| compound | system | theory | remark | relative energy with respect to the bulk rutile phase (P42/mnm) [meV per cation] | bulk energy difference ΔE (parent crystal minus P42/mnm rutile) [meV per cation] |
|---|---|---|---|---|---|
| a free-standing (001) film of 4 cation layers cut from anatase (I41/amd) TiO2 | bare | LDA on r2SCAN+rVV10 geometries | not checked against measurements; these methods wrongly put other TiO2 phases below rutile | 556.5 | -35.8 |